Computed values

Within r2SCAN meta-GGA, CoAgInSb (P2/m) is found to have a mass density of 8.486 g/cm³, an average nearest-neighbor distance ⟨d_NN⟩ of 2.635 angstrom, a cell parameter a of 5.349 angstrom, a lattice parameter b of 4.033 angstrom, a lattice constant c of 7.332 angstrom and an angle between the a and c axes of the conventional cell of 93.44 degrees. Within r2SCAN meta-GGA, rhombohedral intermetallic LaAg4Al3 (R-3m, #166) is found to have a mass density of 6.877 g/cm³, an average nearest-neighbor distance ⟨d_NN⟩ of 2.711 angstrom, a cell parameter a of 4.464 angstrom, a lattice constant c of 27.34 angstrom and a mean first-shell distance at the Ag site of 2.873 angstrom. hexagonal Sc3CoAl3Ge2 (scandium cobalt aluminum germanide) (P-62m, #189) was studied in r2SCAN meta-GGA, where its mass density equals 4.619 g/cm³, its average nearest-neighbor distance ⟨d_NN⟩ equals 2.583 angstrom, its cell parameter a equals 6.629 angstrom, its lattice constant c equals 3.968 angstrom and its average of the 12 shortest interatomic distances from the Al site equals 2.836 angstrom. orthorhombic intermetallic NdIr2Cd (Pmma, #51) was studied in DFT (PBEsol), where its mass density equals 13.09 g/cm³, its average nearest-neighbor distance ⟨d_NN⟩ equals 2.743 angstrom, its cell parameter a equals 5.265 angstrom, its lattice parameter b equals 4.328 angstrom, its lattice constant c equals 7.137 angstrom and its mean first-shell distance at the Ir site equals 2.783 angstrom. trigonal PbMn2F6 (lead manganese fluoride) (P-31m, #162) was studied in DFT (PBEsol), where its mass density equals 5.195 g/cm³, its average nearest-neighbor distance ⟨d_NN⟩ equals 2.148 angstrom, its cell parameter a equals 5.552 angstrom, its lattice constant c equals 5.162 angstrom and its average of the 6 shortest interatomic distances from the Pb site equals 2.470 angstrom. rhombohedral Ti3S5Se (R3, #146) was studied in r2SCAN+rVV10, where its mass density equals 3.575 g/cm³, its average nearest-neighbor distance ⟨d_NN⟩ equals 2.431 angstrom, its cell parameter a equals 5.946 angstrom, its lattice constant c equals 17.42 angstrom and its average of the 6 shortest interatomic distances from the Ti site equals 2.442 angstrom. Ir6Cu3AlIn2 (C2/m) was studied in DFT (PBEsol), where its mass density equals 15.53 g/cm³, its average nearest-neighbor distance ⟨d_NN⟩ equals 2.625 angstrom, its cell parameter a equals 9.218 angstrom, its lattice parameter b equals 5.578 angstrom, its lattice constant c equals 6.673 angstrom and its angle between the a and c axes of the conventional cell equals 93.98 degrees. tetragonal intermetallic MgPd4Ag4 (I4/mmm, #139) was studied in r2SCAN meta-GGA, where its mass density equals 10.13 g/cm³, its average nearest-neighbor distance ⟨d_NN⟩ equals 2.796 angstrom, its cell parameter a equals 8.407 angstrom, its lattice constant c equals 4.091 angstrom and its average of the 12 shortest interatomic distances from the Ag site equals 2.833 angstrom. monoclinic intermetallic Nb2Mo5 (C2/m, #12) was studied in r2SCAN meta-GGA, where its mass density equals 9.723 g/cm³, its average nearest-neighbor distance ⟨d_NN⟩ equals 2.737 angstrom, its cell parameter a equals 10.12 angstrom, its lattice parameter b equals 3.186 angstrom, its lattice constant c equals 7.125 angstrom and its angle between the a and c axes of the conventional cell equals 98.14 degrees. Within r2SCAN meta-GGA, Sn2Zr2O (P4/mmm) is found to have a mass density of 7.269 g/cm³, an average nearest-neighbor distance ⟨d_NN⟩ of 2.457 angstrom, a cell parameter a of 4.402 angstrom, a lattice constant c of 5.140 angstrom and a mean first-shell distance at the Sn site of 3.190 angstrom. tetragonal Pb2ZnMoO6 (lead zinc molybdenum oxide) (I4/m, #87) was studied in r2SCAN meta-GGA, where its mass density equals 8.781 g/cm³, its average nearest-neighbor distance ⟨d_NN⟩ equals 2.078 angstrom, its cell parameter a equals 5.593 angstrom, its lattice constant c equals 8.120 angstrom and its average of the 6 shortest interatomic distances from the Mo site equals 1.926 angstrom. monoclinic Rb2Li2ZrS4 (rubidium lithium zirconium sulfide) (C2, #5) was studied in DFT (PBEsol), where its mass density equals 2.876 g/cm³, its average nearest-neighbor distance ⟨d_NN⟩ equals 2.587 angstrom, its cell parameter a equals 11.57 angstrom, its lattice parameter b equals 11.94 angstrom, its lattice constant c equals 7.383 angstrom and its angle between the a and c axes of the conventional cell equals 113.7 degrees. Within r2SCAN meta-GGA, orthorhombic intermetallic CoSnAl2 (Cmcm, #63) is found to have a mass density of 6.058 g/cm³, an average nearest-neighbor distance ⟨d_NN⟩ of 2.514 angstrom, a cell parameter a of 3.734 angstrom, a lattice parameter b of 8.883 angstrom, a lattice constant c of 7.656 angstrom and an average of the 13 shortest interatomic distances from the Sn site of 2.952 angstrom. CoNi2Pd2 (I4/mmm) was studied in r2SCAN meta-GGA, where its mass density equals 10.38 g/cm³, its average nearest-neighbor distance ⟨d_NN⟩ equals 2.510 angstrom, its cell parameter a equals 2.643 angstrom, its lattice constant c equals 17.82 angstrom and its average of the 12 shortest interatomic distances from the Ni site equals 2.567 angstrom. Within HSE06+D3, monoclinic TeAsBr (P21/m, #11) is found to have a mass density of 5.259 g/cm³, an average nearest-neighbor distance ⟨d_NN⟩ of 2.755 angstrom, a cell parameter a of 6.658 angstrom, a lattice parameter b of 3.927 angstrom, a lattice constant c of 6.827 angstrom and an angle between the a and c axes of the conventional cell of 92.19 degrees. cubic MoFeIrGe (molybdenum iron iridium germanide) (F-43m, #216) was studied in r2SCAN meta-GGA (remark: not the ground state), where its mass density equals 12.46 g/cm³, its average nearest-neighbor distance ⟨d_NN⟩ equals 2.622 angstrom, its cell parameter a equals 6.056 angstrom and its average of the 8 shortest interatomic distances from the Fe site equals 2.622 angstrom. In the lab, unstrained CaSiO3 (perovskite, Pm-3m) shows a density of 4.25 g/cm³. Within HSE06 hybrid DFT, cubic monocalcium silicate perovskite (Pm-3m, #221) (-0.75% (001) biaxial strain) is found to have a mass density of 4.275 g/cm³, an average nearest-neighbor distance ⟨d_NN⟩ of 1.923 angstrom, a distance from calcium to the closest atom in its first coordination shell of 2.505 angstrom, a longest Ca–neighbour distance in the first coordination sphere of 2.523 angstrom and a strain component in the direction normal to (001) of 0.675 %. Within DFT (PBEsol), hexagonal intermetallic Ru9Rh (P-6m2, #187) is found to have a mass density of 12.62 g/cm³, an average nearest-neighbor distance ⟨d_NN⟩ of 2.622 angstrom, a cell parameter a of 2.691 angstrom, a lattice constant c of 21.26 angstrom and an average of the 12 shortest interatomic distances from the Rh site of 2.681 angstrom. rhombohedral intermetallic Ir4Fe (R-3m, #166) was studied in r2SCAN meta-GGA (remark: doubtful: two programs disagree under PBEsol), where its mass density equals 19.65 g/cm³, its average nearest-neighbor distance ⟨d_NN⟩ equals 2.655 angstrom, its lattice constant c equals 32.81 angstrom and its average of the 12 shortest interatomic distances from the Fe site equals 2.667 angstrom. tetragonal YCdAsO (P4/nmm, #129) was studied in DFT (PBEsol), where its mass density equals 6.595 g/cm³, its average nearest-neighbor distance ⟨d_NN⟩ equals 2.505 angstrom, its cell parameter a equals 4.049 angstrom, its lattice constant c equals 8.976 angstrom and its average of the 8 shortest interatomic distances from the Cd site equals 2.804 angstrom. Within r2SCAN meta-GGA, orthorhombic Au3PSe4 (Pmn21, #31) is found to have a mass density of 7.863 g/cm³, an average nearest-neighbor distance ⟨d_NN⟩ of 2.356 angstrom, a cell parameter a of 7.938 angstrom, a lattice parameter b of 7.346 angstrom, a lattice constant c of 6.792 angstrom and an average of the 4 shortest interatomic distances from the Au site of 2.702 angstrom. orthorhombic intermetallic Sr4Cd3Ga (Pmm2, #25) was studied in r2SCAN meta-GGA, where its mass density equals 4.604 g/cm³, its average nearest-neighbor distance ⟨d_NN⟩ equals 3.195 angstrom, its cell parameter a equals 4.434 angstrom, its lattice parameter b equals 4.958 angstrom, its lattice constant c equals 12.43 angstrom and its average of the 2 shortest interatomic distances from the Cd site equals 2.976 angstrom. Rb2CrCl2Br2 (I4/mmm) was studied in DFT (PBEsol), where its mass density equals 3.679 g/cm³, its average nearest-neighbor distance ⟨d_NN⟩ equals 2.763 angstrom, its cell parameter a equals 4.967 angstrom, its lattice constant c equals 16.60 angstrom and its average of the 6 shortest interatomic distances from the Cr site equals 2.518 angstrom. Within DFT (PBEsol), orthorhombic Lu2CuN3 (lutetium copper nitride) (Immm, #71) is found to have a mass density of 10.79 g/cm³, an average nearest-neighbor distance ⟨d_NN⟩ of 2.006 angstrom, a cell parameter a of 3.206 angstrom, a lattice parameter b of 3.689 angstrom, a lattice constant c of 11.86 angstrom and an average of the 7 shortest interatomic distances from the Lu site of 2.399 angstrom. Within r2SCAN meta-GGA, tetragonal intermetallic Sc2Pd9Ga (P4/mmm, #123) is found to have a mass density of 10.07 g/cm³, an average nearest-neighbor distance ⟨d_NN⟩ of 2.767 angstrom, a cell parameter a of 3.963 angstrom, a lattice constant c of 11.73 angstrom and an average of the 12 shortest interatomic distances from the Pd site of 2.790 angstrom. W4TeS7 (R3m) was studied in r2SCAN+rVV10, where its mass density equals 7.759 g/cm³, its average nearest-neighbor distance ⟨d_NN⟩ equals 2.434 angstrom, its cell parameter a equals 6.423 angstrom, its lattice constant c equals 19.54 angstrom and its average of the 6 shortest interatomic distances from the W site equals 2.449 angstrom. monoclinic HgBr3 (mercury bromide) (C2, #5) was studied in DFT (PBEsol), where its mass density equals 5.134 g/cm³, its average nearest-neighbor distance ⟨d_NN⟩ equals 2.598 angstrom, its cell parameter a equals 12.10 angstrom, its lattice parameter b equals 6.287 angstrom, its lattice constant c equals 8.903 angstrom and its angle between the a and c axes of the conventional cell equals 122.7 degrees. orthorhombic Fr8ZrSnTe8 (francium zirconium tin telluride) (Amm2, #38) was studied in HSE06 hybrid DFT, where its mass density equals 5.123 g/cm³, its average nearest-neighbor distance ⟨d_NN⟩ equals 3.294 angstrom, its cell parameter a equals 11.17 angstrom, its lattice parameter b equals 11.20 angstrom, its lattice constant c equals 15.62 angstrom and its average of the 4 shortest interatomic distances from the Sn site equals 2.760 angstrom. Within r2SCAN meta-GGA, tetragonal intermetallic Ti2CoPd (P4/mmm, #123) is found to have a mass density of 7.706 g/cm³, an average nearest-neighbor distance ⟨d_NN⟩ of 2.615 angstrom, a cell parameter a of 2.810 angstrom, a lattice constant c of 7.127 angstrom and an average of the 12 shortest interatomic distances from the Pd site of 2.793 angstrom. monoclinic ZnTi2Te4 (zinc titanium telluride) (C2/m, #12) was studied in r2SCAN meta-GGA, where its mass density equals 6.364 g/cm³, its average nearest-neighbor distance ⟨d_NN⟩ equals 2.778 angstrom, its cell parameter a equals 14.71 angstrom, its lattice parameter b equals 3.877 angstrom, its lattice constant c equals 6.971 angstrom and its angle between the a and c axes of the conventional cell equals 118.2 degrees. orthorhombic Ga4In4P5As3 (Pmm2, #25) was studied in r2SCAN meta-GGA, where its mass density equals 4.875 g/cm³, its average nearest-neighbor distance ⟨d_NN⟩ equals 2.445 angstrom, its cell parameter a equals 4.051 angstrom, its lattice parameter b equals 8.117 angstrom, its lattice constant c equals 11.58 angstrom and its average of the 4 shortest interatomic distances from the In site equals 2.563 angstrom. tetragonal CaPbTi2O6 (calcium lead titanium oxide) (P4mm, #99) was studied in r2SCAN meta-GGA, where its mass density equals 5.916 g/cm³.